{"compound": "InGaZnO4 in the amorphous state", "system": "Ga atom (with a share of the trapped electrons; neighbours O at 1.84, 1.88 and 1.96 Å; nearest metal Zn at 2.66 Å; 1.52 Å from the defect) at an O vacancy (charge 0; the missing O was bonded to 1 In, 1 Ga and 2 Zn; nearest metals Ga at 1.5 Å, Zn at 1.7 Å, In at 2.3 Å, Zn at 2.6 Å and Zn at 3.3 Å)", "method": "LAK on r²SCAN geometries", "remark": "such values missed their lab check; a learned potential made the glass", "nuclear quadrupole coupling constant C_Q of ⁷¹Ga [MHz]": 16.9, "quadrupole asymmetry parameter η": 0.17}